| Compound | System | Functional | Remark | Nuclear stopping power per unit atomic number density at 179 eV [eV Å²] | Nuclear stopping power per unit atomic number density at 538 eV [eV Å²] | Nuclear stopping power per unit atomic number density at 1795 eV [eV Å²] | Nuclear stopping power per unit atomic number density at 5384 eV [eV Å²] |
|---|---|---|---|---|---|---|---|
| an isolated pair of neutral Zr and In atoms | lowest electronic state found, classical scattering by the repulsive part of the potential, Zr striking In at rest, by laboratory energy | scalar-relativistic r²SCAN | not checked against measurements | 465 | 865 | 1620 | 2610 |